Simulation summary

crystal  symmetry  system  functional  remark  result
an extra Al atom in amorphous La2Si2O7  -  charge +1, mean over cells' lowest sites  r²SCAN  a learned potential made the glass  QB(Al) 1.87 e; total spin moment of the cell 0 μ_B
Ga1 In1 O4 Zn1  P2/m, No. 10  oxygen-site nitrogen paired with gallium-site aluminum, Ga and Zn ordered in rows, charge +2, spin 1/2, on the O site with 2 Ga and 2 Zn at a mean 1.99 Å, about Cs symmetry, nucleus: Al with 4 O at 1.76 to 2.04 Å and 1 N at 1.85 Å, part of the defect, 1.85 Å from the atom with the most spin  PBEsol on HSE06 geometries  -  net spin within the atom's Voronoi cell 0.002 electrons
gas-phase reaction W(CO)5(SMe2) → W(CO)5 + Me2S  -  -  a collision-limit estimate on CCSD(T)//PBE0-D3(BJ)  not checked against measurements  log10 of an upper bound on the high-pressure rate constant in s⁻¹ at 200 °C 1.1; log10 of an upper bound on the high-pressure rate constant in s⁻¹ at 300 °C 4.1; log10 of an upper bound on the high-pressure rate constant in s⁻¹ at 400 °C 6.3
gas-phase dissociative ionization e⁻ + TiCl4(OMe2) → TiCl4⁺ + Me2O + 2 e⁻  -  -  ωB97M-V//ωB97X-D3(BJ)  not checked against measurements  thermodynamic threshold energy at 0 K 11.73 eV
SiI3CH3(ads) on Si-terminated MoSi2(112), tetragonal phase  -  -  r2SCAN+rVV10//rev-vdW-DF2  the same calculation in rev-vdW-DF2 missed its lab check on binding energies  harmonic Gibbs free energy of adsorption at 10 Pa and 200 °C 0.56 eV; harmonic Gibbs free energy of adsorption at 10 Pa and 300 °C 0.83 eV; harmonic Gibbs free energy of adsorption at 10 Pa and 400 °C 1.09 eV
extra Ca atom adsorbed on the terminating Ca layer of CrB-type CaSi(010)  -  ideal bulk truncation, energetically most favorable termination  RPBE + transition-state theory with r2SCAN vibrations  the same calculation in r2SCAN missed its lab check on pure metals' adatoms; uses lower magnetic states in which it wasn't relaxed  log10 of the surface-defect hopping diffusivity in cm²/s at 300 °C, parallel to [001] -5.7; log10 of the surface mass-transport diffusivity δD (cm³/s) at 100 °C along [001], stoichiometric crystal -34.0; log10 of the surface mass-transport diffusivity δD (cm³/s) at 300 °C along [001], stoichiometric crystal -25.4; log10 of the surface mass-transport diffusivity δD (cm³/s) at 400 °C along [001], stoichiometric crystal -23.0
monoclinic HfO2  -  hydrogen interstitial paired with oxygen-site nitrogen, 3-coordinate O site, mean O–Hf bond length 2.08 Å, spin-only moments 1 μB (charge +1) and 0 μB (charge 0)  HSE  one charge is never the lowest (negative U); such energies were too low in their lab check  vertical PL energy, conduction band electron captured by the defect at q = +1 3.17 eV; Franck-Condon photoionization energy for electron release from charge 0 5.69 eV
a-Si3N4 with 4.3 NH2/nm² and 4.3 NH/nm²  -  bis(ethylcyclopentadienyl)ruthenium adsorbed on a full inhibitor layer of butylamine (bound by BuNH2 → C4H11N*; 1.7 per nm²), 1.16 nm² surface unit cell, gas-phase pressure of 10 Pa  transition-state theory on rev-vdW-DF2//r2SCAN+rVV10  not checked against measurements; one patch of a glass that a learned potential made; the reference layer relaxed to a lower form; the slab has a lower form; with estimated vibrations  log10(equilibrium coverage) of the molecularly adsorbed species at 250 °C, as a fraction of sites and with reactions neglected -5.9
amorphous In-Ga-Zn-O (In:Ga:Zn = 5:1:6)  -  O atom (bonded to 1 In and 3 Zn; 3.40 Å from the defect) at an O vacancy holding one H (charge -1; as H on metal; the missing O was bonded to 1 In, 1 Ga and 2 Zn; nearest metals Zn at 1.9 Å, Ga at 1.9 Å, In at 2.2 Å, Zn at 2.3 Å and Zn at 3.4 Å)  HSE06 on r2SCAN geometries  such values missed their lab check; a learned potential made the glass; it may ionize in a larger cell; metals trap two of the electrons, and in HSE06 such forms are almost never as stable as charge +1  ¹⁷O quadrupole coupling C_Q (eQV_zz/h) -5.33 MHz
Ti(C2H4)(CH3)Cl2 on Al-terminated gamma-TiAl(110)  -  -  rev-vdW-DF2  -  longest titanium-chlorine bond length in the adsorbate 2.49 angstrom
gaseous MoBr(CO)4  -  name: bromotetracarbonylmolybdenum  ωB97M-V//ωB97X-D3(BJ)  not checked against measurements  VIE 8.32 eV; vertical electron affinity (VEA) 2.98 eV; adiabatic electron affinity EA_ad 3.30 eV; anion vertical detachment energy 3.71 eV
the reaction SiHF2* → SiF2* + H* on Ru(0001)  -  -  RPBE//rev-vdW-DF2  -  Ea from the adsorbed reactant 0.03 eV
titanium-doped Hf0.5Zr0.5O2, monoclinic P21/c polymorph, 6.25% cation-site doping  -  no applied stress, one SQS realization with cell contents Hf15Zr15Ti2O64  r2SCAN+rVV10  -  average effective coordination number of Ti 5.8; average length of bonds to Ti 2.011 angstrom; average effective coordination number of Hf 6.8; average length of bonds to Hf 2.127 angstrom; average effective coordination number of Zr 6.7; average length of bonds to Zr 2.137 angstrom
rutile TiO2 with 4 interstitial H and 1 Ti vacancy in 16 formula units  -  energetically most favorable arrangement found, stress-free monoclinic cell (Cm), referred to ideal rutile axes with a ≤ b  GGA-PBEsol  not checked against measurements; functionals disagree on whether it's polar; the cell is polar, so this may be a frozen ferroelectric's response; undoped rutile TiO2 comes out much too soft; includes local shifts around the defects  ionic contribution to the polarization based on formal charges 1.7 μC/cm²
TiO2:Al,Ta (rutile, 1 Al_Ti + 1 Ta_Ti in 8 f.u.)  -  lowest-energy configuration found, (101) film epitaxially strained to SnO2, space group P1, ideal rutile axes, single domain at 0 K and constant strain  GGA-PBEsol  the same calculation in r2SCAN+rVV10 missed its lab check; for one orientation of the dopants; the cell is polar, so this may be a frozen ferroelectric's response; r2SCAN+rVV10 missed a lab check of how strain shifts anatase's soft mode; undoped rutile TiO2 comes out much too soft  polarisation response to a 1 MV/cm field normal to the film, in the more polarisable sense 9.99 μC/cm²; out-of-plane Wst at 1 MV/cm (softer field polarity) 5.05 J/cm³
Li2 Si1  R-3m, No. 166  at the r2SCAN equilibrium geometry  LAK + Boltzmann transport with a constant mean free path  the same calculation in r2SCAN missed its lab check; so anisotropic that a polycrystal's value can lie far from the mean  low-field Hall coefficient R0 for H ∥ a at T = 295 K -3.91 ×10⁻¹⁰ m³/C; low-field ordinary Hall coefficient RH at 295 K for B ∥ c -2.05 ×10⁻¹⁰ m³/C; orientationally averaged weak-field ordinary Hall coefficient at 295 K -3.29 ×10⁻¹⁰ m³/C
the reaction CH3OH* → CH2OH* + H* on N/Ti-terminated TiN(100)  -  -  harmonic transition-state theory on optB88-vdW//rev-vdW-DF2  the same calculation in rev-vdW-DF2 missed its lab check on barriers  log10(k1/s⁻¹), forward step, T = 200 °C -3.6; log10(k1/s⁻¹), forward step, T = 300 °C -0.9; log10(k1/s⁻¹), forward step, T = 400 °C 1.0; base-10 logarithm of the per-site reverse rate constant in s⁻¹ at 300 °C and unit coverages 6.2; log10 of the probability of reaction per surface impingement from the gas at 300 °C -10.8
an extra In atom in amorphous SiOₓ with x = 1.5  -  mean over cells' lowest sites  PBEsol on r2SCAN geometries  not checked against measurements; the glass is a bond-switching model  (+/0) CTL above the VBM 1.86 eV
gaseous In(allyl)  -  name: (allyl)indium  B2GP-PLYP-D3(BJ)//ωB97X-D3(BJ)  not checked against measurements  anion vertical detachment energy 0.29 eV
parallel bilayer GaS with AbbA BccB stacking  -  stacking read from the bottom up, capitals denote anions, doped in a symmetric double-gate geometry, carrier temperature 300 K, ions clamped, steps taken as upper minus lower vacuum after extrapolating each to halfway between the outermost atomic planes  rev-vdW-DF2 with spin-orbit coupling  the same calculation in r2SCAN+rVV10 missed its lab check  ΔV at nh = 3×10¹³ cm⁻² -10.4 mV; ΔV at nh = 1×10¹³ cm⁻² -13.9 mV; ΔV at nh = 0.3×10¹³ cm⁻² -15.7 mV; potential step ΔV at zero doping -16.6 mV; out-of-plane potential step at electron sheet concentration ns = 0.3×10¹³ cm⁻² -13.1 mV; out-of-plane potential step at electron sheet concentration ns = 1×10¹³ cm⁻² -7.2 mV
N1 Ta1  P-62m, No. 189  fluorine interstitial, most stable position, F coordination: 4 Ta + 6 N, F precursor: HF, by-product: H2  PBEsol on rescaled r2SCAN geometries  not checked against measurements  energy of solution ΔE_sol (ZPE not included) 2.02 eV; solution energy including r2SCAN zero-point energy 2.00 eV
NiAl  Pm-3m  Cu on Ni's site  LAK + defect scattering theory  not checked against measurements  dρ_0/dc (c → 0) 0.805 μΩ cm per at.%
Au3 Cd1  Pm-3m, No. 221  -  LAK  not checked against measurements  ballistic conductance per unit area across the (001) plane 0.851 ×10¹⁵ S/m²; ballistic conductance per unit area across the (110) plane 0.891 ×10¹⁵ S/m²; ballistic conductance per unit area across the (111) plane 0.867 ×10¹⁵ S/m²; ballistic conductance per area, mean over all planes 0.867 ×10¹⁵ S/m²
otherwise clean (10-10)-oriented GaN surface  -  reaction H* + H* → H2(g) (recombinative desorption) at two bonded surface atoms (Al-H and N-H), slab model with a 1.32 nm² lateral cell  r2SCAN+rVV10  this method missed its lab check on barriers  activation energy barrier (Ea) 1.90 eV; reverse barrier height with respect to the products in their adsorbed state 0.44 eV